First-principles data

| crystal | space group | case | functional | remark | result |
|---|---|---|---|---|---|
| Nb2VMn3 | P63/mmc | ferromagnetic alignment | PBEsol | - | atomic volume 13.2 A^3/atom |
| cubic perovskite BaNbO3 | Pm-3m | (110) biaxial strain, ε = +1% | PBEsol+DMFT | - | long-time d-shell moment in the paramagnet (maximum over sites) 0.213 μB; instantaneous d-shell moment (maximum over sites) 1.490 μB; m*/m_band 1.259 |
| CrGaF6 | P-3 | - | PBEsol | - | atomic volume 11.7 A^3/atom |
| MoNbAs3 | C2/m | - | r2SCAN | - | density of states N(E) averaged over approximately EF ± 0.2 eV 0.428 states/eV per atom |
| MnP-type RuP | - | at 8 gigapascals | r2SCAN | - | atomic volume 13.0 A^3/atom |
| MoTiSe4 | C2/m | - | r²SCAN+rVV10 | - | Mo-site bond length averaged over the 6 nearest neighbours 2.552 angstrom |
| RbK4CuAs2 | R-3m | - | AM05 | doubtful: it includes the strain energy of another functional's geometry | E_form -0.34 eV per atom |
| AgCdGaTe3 | Cm | Cm ordering, 57% unlike pairs | HSE06 | - | E_form -0.44 eV per atom |
| Cs3TlF6 | I4/mmm | - | PBEsol | - | computed minimum direct energy gap 3.998 eV |
| Ti4W5 | P-3m1 | (10-10) biaxial strain, ε = -1% | HSE06 | - | density of states N(E) averaged over approximately EF ± 0.2 eV 0.876 states/eV per atom; total energy per atom referenced to zero strain 3.033 meV per atom; average in-plane stress (tensile positive) -3.272 GPa |
| ordered Li2Sn0.5Si0.5S3 | P1 | uniaxially strained by +4.5% along [100], zero transverse strain | HSE06 | - | onset energy of strong light absorption (abs. coeff. 10/μm) 3.769 eV; power reflection coefficient at 589 nm 13.29 %; RI at 589 nm 2.148; optical extinction coefficient at a wavelength of 589 nm 0.000; RI at 193 nm 2.594; optical extinction coefficient at a wavelength of 193 nm 1.062 |
| AgInTe2 | Pna21 | - | PBEsol | - | median energy of optical excitations 3.179 eV |
| MgZn6Te7 | R3m | +1.5% biaxial strain in the (11-20) plane | PET-OMat-S (machine-learned potential) | - | total energy per atom referenced to zero strain 3.138 meV per atom; average in-plane stress (tensile positive) 1.116 GPa |
| AgNiCuAl | Pmmm | - | HSE06 | doubtful: it includes the strain energy of another functional's geometry | E_form -0.15 eV per atom |
| Rb2KNaCu2P2 | Pm | - | HSE06 | - | density 3.215 g/cm^3; average nearest-neighbor distance 2.759 angstrom; unit cell dimension a 6.112 angstrom; lattice parameter b 5.732 angstrom; c-axis length 6.412 angstrom; lattice angle β of the conventional cell 103.9 deg |
| Ru3Ir4 | I4/mmm | - | r2SCAN | - | atomic volume 14.0 A^3/atom |
| Pt2Se3 | R-3m | - | BEEF-vdW | - | atomic volume 21.9 A^3/atom |
| Co2Pd5Cu | I4/mmm | - | GAM | - | density of states N(E) averaged over approximately EF ± 0.2 eV 1.722 states/eV per atom; spin polarization near the Fermi level -82.83 %; maximum local spin moment 2.204 μB |
| rock-salt YS | - | - | PBEsol | - | density of states N(E) averaged over approximately EF ± 0.2 eV 0.435 states/eV per atom; average vF 9.042 10⁵ m/s |
| CsRbReO4 | I-4 | - | LDA | - | E_form -1.97 eV per atom |
| Fe2Pt7 | P-31m | +0.5% strain applied along the [0001] axis | PBEsol | - | total energy per atom referenced to zero strain 0.363 meV per atom; uniaxial stress (tension positive) 1.466 GPa |
| FeCo2Ni2Pt | Amm2 | Amm2 ordering, 57% unlike pairs | r2SCAN | - | density 11.46 g/cm^3; average nearest-neighbor distance 2.505 angstrom |
| La2Cr2CSi2 | I4/mmm | - | HSE06 | - | computed VBM–CBM gap 0.00 eV |
| MoMn3Se4 | P-43m | - | MACE-MPA-0 (machine-learned potential) | without LO-TO splitting | highest phonon wavenumber at q = 0 (without LO–TO splitting) 220 1/cm |